Calculated properties

formula	method	remark	result
glassy IGTO (Sn:Ga:In = 58:25:17)	r2SCAN+rVV10	a learned potential made the glass	mass density 6.350 g/cc; E-modulus 120 GPa; average cation coordination 5.52; average bond distance 2.045 angstrom; energy of formation -1.81 eV per atom
glassy Si-Al-B-O (cation ratio Si:Al:B = 79:11:10)	r2SCAN	a learned potential made the glass	ε(0) 4.04
glassy Si-Ge-P-O (cation ratio Si:Ge:P = 67:22:11)	r2SCAN with HSE06's shift	a learned potential made the glass	calculated Tauc bandgap Eg 5.93 eV; optical constant n at 633 nm 1.505
glassy Si:H (35 at.% H, mass density 2.146 g cm⁻³)	r2SCAN	a learned potential made the glass	ε(0) 12.9